First-principles data

formula  case  theory  remark  log10 of the rate constant in s⁻¹ (200 °C)  log10 of the rate constant in s⁻¹ (300 °C)  log10 of the rate constant in s⁻¹ (400 °C)
inward oxygen diffusion at TiSi₂(111) (C54 phase, Si-terminated)  axes a < b < c, the most weakly bound atom of an adsorbed layer of 4.4 O atoms/nm² (3 per cell), with the others left on the surface, from its most stable site on the surface to that up to 2.15 Å deep  BEEF-vdW + harmonic transition-state theory on rescaled rev-vdW-DF2 geometries and vibrations  not checked against measurements; the clean surface is partly reconstructed  -3.1  -0.3  1.6